Simulation summary

At the DFT-r2SCAN level, MoPt3Si4 [Pnma] shows a bulk modulus B of 204 GPa.
According to DFT-r2SCAN, Rh2PtZn8 [Immm] has a worst-axis ρ0λ of 23.7 ×10⁻¹⁶ Ω m².
At the DFT-r2SCAN level, BaSrRuO4 [I4mm] shows an average volume per atom of 14.5 Å3/atom.
According to r2SCAN+rVV10, HfZrS6 [Pm] has an in-plane electron mass of 0.52 mₑ, an electron DOS mass mde of 1.5 mₑ, a Nc at 300 K of 4.4e+19 cm^-3, an energy separation between the two lowest conduction bands of 0.56 eV, a hole effective mass mp* of 0.93 mₑ and a hole effective mass parallel to the layers of 0.66 mₑ.
At the DFT-r2SCAN level, NiPd3Zn4 [I4/mmm] shows an ε2^inter(3 eV) of 8.4 and an ε2^inter(5 eV) of 7.2.
At the r2SCAN+U+rVV10 level, Rb3Mn2GeCl9 [P-3m1] shows a magnetic moment per atom of 0.00 Bohr magnetons per atom.
At the DFT-r2SCAN level, Ag5InGa2 [Immm] shows a mean Bader effective charge QB of Ag of -0.12 e, a mean Bader effective charge QB of In of 0.28 e and a mean Bader effective charge QB of Ga of 0.16 e.
At the r2SCAN+U shifted to the HSE06 gap level, cubic double perovskite Sr2MnWO6 [Fm-3m] shows a long-wavelength refractive index of 2.10, a high-frequency dielectric constant of 4.40, a n at 589 nm of 2.17, an Abbe number Vd of 18, a threshold energy for direct absorption of 1 per micrometer of 2.94 eV and a theoretical absorption onset relative to the band gap of 0.18 eV.
At the DFT-r2SCAN level, La2Co12As7 [P-6] shows a formation energy per atom of -0.35 eV per atom.
According to DFT-r2SCAN, Ta6O13 [C2/m] has a number of 5d electrons per tantalum atom in filled states of 2.6, a barycentre of the filled part of the Ta 5d band referenced to the Fermi energy of -6.45 eV, a number of 2p electrons per oxygen atom in filled states of 4.9 and a barycentre of the filled part of the O 2p band referenced to the Fermi energy of -6.53 eV.
According to DFT-r2SCAN, Pd6Ag5Sn [P2/m] has a number of 4d electrons per palladium atom in filled states of 9.5, a barycentre of the filled part of the Pd 4d band referenced to the Fermi energy of -2.37 eV, a number of 4d electrons per silver atom in filled states of 9.8, a barycentre of the filled part of the Ag 4d band referenced to the Fermi energy of -4.33 eV, a number of 5s electrons per tin atom in filled states of 1.4 and a barycentre of the filled part of the Sn 5s band referenced to the Fermi energy of -8.06 eV.
According to r2SCAN+rVV10, NaAuUSe3 [Cmcm] has a distance between the nearest gold and selenium atoms of 2.55 Å, a distance between the nearest uranium and selenium atoms of 2.87 Å and a distance between the nearest sodium and selenium atoms of 3.11 Å.
At the DFT-r2SCAN level, Mg2FePt5 [Pbam] shows a logarithmic volume derivative of the magnetic moment of 0.40 and a bulk modulus (K) of 186 GPa.
At the DFT-HSE06 level, Mg2UO2(PO4)2 [C2/m] shows a theoretical direct gap Eg^dir of 3.88 eV, a theoretical SOC-corrected band gap of 3.68 eV and a theoretical direct band gap with SOC of 3.69 eV.
At the r2SCAN+rVV10 shifted to the HSE06 gap level, ordered EuI1.5Br0.5 [P3m1] shows a refractive index at 589 nm (E ⊥ c) of 1.98 and a n (E ∥ c, λ = 589 nm) of 1.88.
According to r2SCAN+rVV10, FrAuI2Cl [I4/mmm] has an E_hull of 7 meV atom⁻¹, a density of 6.27 g/cm³ and a SOC-corrected formation energy of -0.953 eV per atom.
According to DFT-r2SCAN, Ba4(CN2)N2 [Pnma] has a formation energy per atom of -0.77 eV per atom.
At the DFT-r2SCAN level, ZnCr5Se8 [F-43m] shows an average QTAIM atomic volume of Zn of 15.1 Å^3, an average QTAIM atomic volume of Cr of 11.7 Å^3 and an average QTAIM atomic volume of Se of 27.8 Å^3.
According to DFT-r2SCAN, ZrNbAs [Pmmn] has a number of 4d electrons per zirconium atom in filled states of 3.2, a barycentre of the filled part of the Zr 4d band referenced to the Fermi energy of -2.46 eV, a number of 4d electrons per niobium atom in filled states of 4.3, a barycentre of the filled part of the Nb 4d band referenced to the Fermi energy of -2.58 eV, a number of 4s electrons per arsenic atom in filled states of 1.4 and a barycentre of the filled part of the As 4s band referenced to the Fermi energy of -12.32 eV.
According to DFT-r2SCAN, Sr2NiSi [Amm2] has a mean Bader effective charge QB of Sr of 1.26 e, a mean Bader effective charge QB of Ni of -1.24 e and a mean Bader effective charge QB of Si of -1.27 e.
According to r2SCAN+U, Mn2OF3 [C2/m] has an average volume per atom of 12.1 Å3/atom.
At the DFT-r2SCAN level, CrNi2Rh [P4/mmm] shows a colour parameter L* of 87, a CIELAB a* of -1, a colour coordinate b* of -1 and a chroma C* of 2.
According to r2SCAN+rVV10 shifted to the HSE06 gap, CsLiHgS2 [Cmme] has a refractive index for 589 nm light polarised parallel to the a-axis of 2.13, a refractive index for 589 nm light polarised parallel to the b-axis of 2.22 and a n (E ∥ c, λ = 589 nm) of 2.34.
According to DFT-r2SCAN, Ca4Ni3In16 [P4/mmm] has an ε2^inter(0.5 eV) of 84, an ε2^inter(0.75 eV) of 72, an ε2^inter(1 eV) of 63, an ε2^inter(1.25 eV) of 45, an ε2^inter(1.5 eV) of 47 and an ε2^inter(2 eV) of 26.